When Ni5Pt3Fe4 in Pm, monoclinic is calculated with HSE06 (remark: doubtful: the cells may be in different spin or electronic states, so their differences needn't come from the stated change), the density of states within about 0.4 eV of the Fermi energy is 0.266 states/eV per atom, the spin polarization P close to the Fermi level is -43.70 % and the maximum site-projected spin moment is 3.511 μB. When anti-PbCl2-type Rb2Te is calculated with optB88-vdW, the calculated band gap is 1.63 eV. When Rb2Te (phase not stated) is measured, the band gap is 3.3 eV. We ran GAM on the (001) face of CuAg in P21/m, monoclinic (6.0 Å film) and found that its density of states within about 0.2 eV of the Fermi energy is 0.258 states/eV per atom. We ran MACE-MPA-0 (machine-learned potential) on molybdenum-site platinum in Al5Mo in R-3c, rhombohedral (1 in 8) and found that its substitution energy E_sub is -0.15 eV. We ran r2SCAN+D3(BJ) on a neutral Se vacancy (site 2 of 7) in HfSn3SSe7 in P3m1 (36-atom cell, from the pure elements) and found that its defect formation energy is 4.07 eV. When GaInP2 in P3m1, trigonal is calculated with HSE06@PBE, the calculated lowest direct bandgap is 1.353 eV. When Ga0.5In0.5P (alloy, F-43m) is measured, the band gap is 1.9 eV (298 K, direct, random alloy (disordered Ga/In)). When indium-site thallium (site 2 of 2) in In3RhMg12 in P4/mmm, tetragonal (1 in 6) is calculated with r²SCAN, the substitution energy E_sub is 0.21 eV. We ran r2SCAN+D3(BJ) on strontium-site bismuth (6-fold site) in Sr3SiO5 in P4/ncc, tetragonal (1 in 12) and found that its substitution energy E_sub is 5.96 eV. We ran GGA-PBEsol on PtHf6Se2 in P31m, trigonal and found that its density of states within about 0.4 eV of the Fermi energy is 0.565 states/eV per atom. When Au2SnF8 in P-1, triclinic is calculated with HSE06+D3(BJ), the calculated band gap is 3.12 eV. When Tl2InTiCl6 in R-3 is calculated with r²SCAN, the formation energy per atom is -1.45 eV/atom. We ran HSE06 on Cu4SrBa3O6 in P1, triclinic and found that its average bond length from Sr to its 3 closest atoms is 2.450 Å. When magnesium-site aluminum in AgMgCl3 in P-31m, trigonal (1 in 6) is calculated with OFR2 (remark: doubtful: it includes the strain energy of another functional's geometry), the substitution energy E_sub is 2.95 eV. When a neutral arsenic vacancy (site 2 of 2) in Al2In2NAs3 in Amm2, orthorhombic (32-atom cell) is calculated with LDA, the density of states within about 0.4 eV of the Fermi energy is 0.122 states/eV per atom. We ran GGA-PBEsol on neutral antisite iridium on the lithium sublattice in IrLi6KO6 in R-3m, rhombohedral (28-atom cell, from the pure elements) and found that its defect formation energy is 4.99 eV. When silver-site platinum (site 2 of 2) in Ag3PSe4 in Pmn21, orthorhombic (1 in 12) is calculated with HSE06, the calculated largest spacing between adjacent energy levels near the Fermi level is 0.630 eV and the calculated HOMO-LUMO gap is 0.000 eV. When LuMg2 Laves phase is calculated with HSE06 (remark: doubtful: it includes the strain energy of another functional's geometry), the formation energy per atom is -0.07 eV/atom. We ran GGA-PBEsol on Lu3ScC3 in Cc and found that its atomic volume is 14.7 Å3/atom. We ran r2SCAN+D3(BJ)+SOC on phosphorus-site arsenic in Cu2PS4 in I-42m, tetragonal (1 in 8) (remark: doubtful: it includes the strain energy of another functional's geometry) and found that its substitution energy E_sub is 0.96 eV. When a neutral C interstitial in Pd6CuGa in P4/mmm (32-atom cell) is calculated with MS-PBEl, the density of states within about 0.4 eV of the Fermi energy is 0.824 states/eV per atom. We ran LDA on the (110) face of InZnLaCa in F-43m, cubic (5.3 Å film) (remark: doubtful: it includes the strain energy of another functional's geometry) and found that its γ_surf is 0.83 J/m^2. We ran r2SCAN+rVV10 on tin-site bismuth in Mo2WSn2S10 in P1, triclinic (1 in 4) and found that its substitution energy E_sub is 0.67 eV. We ran r²SCAN on the (110) face of Al2Pd in Fm-3m, cubic (10.4 Å film) and found that its mean NN distance is 2.518 Å, its separation of the film's two opposite outermost atomic planes is 8.288 Å and its shortest interatomic distance is 2.491 Å. We ran SCAN on PbHg2BeS4 in P-42m, tetragonal and found that its hole effective mass (harmonic mean over directions) is 0.612 m_e and its median optical excitation energy is 4.462 eV. We ran r²SCAN on Hf3Ba2O8 in C2/m, monoclinic and found that its calculated largest spacing between adjacent energy levels near the Fermi level is 4.728 eV and its calculated HOMO-LUMO gap is 4.728 eV. When the (10-11) face of Ga3Ba in P63/mmc, hexagonal (3.6 Å film) is calculated with HSE06, the calculated band gap is 0.49 eV. We ran vdW-DF-C09 on copper-site tin in Al3Cu2 in P-3m1, trigonal (1 in 12) (remark: doubtful: it includes the strain energy of another functional's geometry) and found that its substitution energy E_sub is 2.29 eV. When Ag3Te2 in P-421m is calculated with r²SCAN, the density of states within about 0.2 eV of the Fermi energy is 0.778 states/eV per atom. We ran HSE06 on the (010) face of ZnMg3O4 in Cm, monoclinic (8.2 Å film) and found that its calculated band gap is 4.14 eV. We ran GGA-PBEsol on Pt3PdTi4 in Fmm2, orthorhombic and found that its atomic volume is 15.1 Å3/atom. When a neutral interstitial helium atom in Ni2Nb2GeSi in P4mm, tetragonal (24-atom cell, from the pure elements) is calculated with SCAN+rVV10 (remark: doubtful: it includes the strain energy of another functional's geometry), the defect formation energy is 3.97 eV. When sulfur-site chlorine (site 6 of 7) in MoW3S7Se in Pm, monoclinic (1 in 28) is calculated with HSE06 (remark: doubtful: a missing or small moment may come from starting with too little spin, or none), the calculated largest spacing between adjacent energy levels near the Fermi level is 1.364 eV and the calculated HOMO-LUMO gap is 0.000 eV.